amorphous Ga-Zn oxide (Ga:Zn = 1:5), Zn atom (bonded to 4 O; 3.91 Å from the defect) (the higher in shift of 2 such) at an O vacancy holding two H (charge +2; as one H on metal and a hydroxyl; the missing O was bonded to 4 Zn; nearest metals Zn at 1.9 Å, Zn at 2.0 Å, Zn at 2.4 Å, Zn at 2.7 Å and Zn at 3.5 Å) / r2SCAN (remark: not checked against measurements; a learned potential made the glass; without the cell's charged background, about 0.2 eV higher per unit of positive charge; with the core hole its sign may differ) / initial-state contribution to the Zn 1s binding energy shift from the average over Zn atoms in the defect-free film: 0.02 eV / initial-state chemical shift of the Zn 1s XPS binding energy from the same atom's defect-free value: 0.14 eV
a-InGaZnO4 (cooling rate 3 K/ps), Zn atom (bonded to 3 O; 2.45 Å from the defect) at interstitial H (charge -1; as a hydroxyl; nearest metals Zn at 2.5 Å, In at 2.5 Å, Zn at 2.5 Å, In at 2.6 Å and Zn at 2.6 Å) / r2SCAN (remark: not checked against measurements; a learned potential made the glass; it may ionize in a larger cell; metals trap two of the electrons, and in HSE06 such forms are almost never as stable as charge +1; includes a lasting rearrangement of the glass; without the cell's charged background, about 0.2 eV higher per unit of positive charge; with the core hole its sign may differ) / initial-state contribution to the Zn 1s binding energy shift from the average over Zn atoms in the defect-free film: 0.29 eV / initial-state chemical shift of the Zn 1s XPS binding energy from the same atom's defect-free value: -0.50 eV
amorphous Ga-Zn oxide (Ga:Zn = 1:2), Zn atom (bonded to 4 O; to 3 O without the defect; 3.29 Å from the defect) at an O vacancy (charge +2; the missing O was bonded to 3 Zn; nearest metals Zn at 2.1 Å, Zn at 2.7 Å, Zn at 2.7 Å, Ga at 3.2 Å and Zn at 3.3 Å) / r2SCAN (remark: not checked against measurements; a learned potential made the glass; includes a lasting rearrangement of the glass; without the cell's charged background, about 0.2 eV higher per unit of positive charge; with the core hole its sign may differ) / initial-state contribution to the Zn 1s binding energy shift from the average over Zn atoms in the defect-free film: 0.23 eV / initial-state chemical shift of the Zn 1s XPS binding energy from the same atom's defect-free value: -0.20 eV
indium zinc oxide (amorphous, 1 In per 3 Zn), Zn atom (bonded to 4 O; 3.80 Å from the defect) at interstitial H (charge +1; as a hydroxyl; nearest metals Zn at 2.3 Å, Zn at 2.4 Å, Zn at 2.5 Å, Zn at 2.8 Å and In at 3.3 Å) / r2SCAN (remark: not checked against measurements; a learned potential made the glass; includes a lasting rearrangement of the glass; without the cell's charged background, about 0.2 eV higher per unit of positive charge; with the core hole its sign may differ) / initial-state contribution to the Zn 1s binding energy shift from the average over Zn atoms in the defect-free film: -0.36 eV / initial-state chemical shift of the Zn 1s XPS binding energy from the same atom's defect-free value: -0.15 eV
amorphous In-Ga-Zn oxide (In:Ga:Zn = 2:1:3), Zn atom (bonded to 3 O; 3.77 Å from the defect) at an O vacancy holding two H (charge +2; as one H on metal and a hydroxyl; the missing O was bonded to 3 In and 1 Zn; nearest metals In at 2.1 Å, In at 2.1 Å, Zn at 2.5 Å, In at 2.6 Å and Zn at 3.2 Å) / r2SCAN (remark: not checked against measurements; a learned potential made the glass; without the cell's charged background, about 0.2 eV higher per unit of positive charge; with the core hole its sign may differ) / initial-state contribution to the Zn 1s binding energy shift from the average over Zn atoms in the defect-free film: 1.09 eV / initial-state chemical shift of the Zn 1s XPS binding energy from the same atom's defect-free value: 0.10 eV
amorphous Ga-Zn oxide (Ga:Zn = 1:1), Zn atom (bonded to 5 O; 3.96 Å from the defect) at an O vacancy (charge 0; the missing O was bonded to 1 Ga and 3 Zn; nearest metals Zn at 1.5 Å, Zn at 1.6 Å, Zn at 1.9 Å, Ga at 1.9 Å and Zn at 3.7 Å) / r2SCAN (remark: not checked against measurements; a learned potential made the glass; with the core hole its sign may differ) / initial-state contribution to the Zn 1s binding energy shift from the average over Zn atoms in the defect-free film: -0.18 eV / initial-state chemical shift of the Zn 1s XPS binding energy from the same atom's defect-free value: 0.05 eV